Calculated properties

We ran r2SCAN+rVV10 on a C atom (in CH3; bonded to 3 H, and to Ti of the surface) of the adsorbed product of the step GaMe3 → GaMe2* + Me* on bare TiN(100) (coverage 0.86 per nm²) (remark: the program warned about the relaxation's electronic state; the product may have lower forms) and found that its carbon–hydrogen bond length is 1.10 Å, its C–Ti bond length to the surface is 2.15 Å and its height relative to the topmost heavy atom of the surface before adsorption is 2.3 Å.

When a C atom (bonded to 3 H and N; one of 2 alike) of intact adsorbed HNMe2 on bare Ge(100) p(2×2) surface with tilted dimers (coverage = 0.78/nm2) is calculated with r2SCAN+rVV10, the carbon–hydrogen bond length is 1.09 Å, the carbon–nitrogen bond length is 1.48 Å and the height relative to the topmost heavy atom of the surface before adsorption is 1.2 Å.